Calculated properties

Calculations on Si: the Si(001) surface with 2 Sn and 1 H added, structure 4588c7 with PBEsol yield a relative energy (starting structure = 0) of -0.40 eV.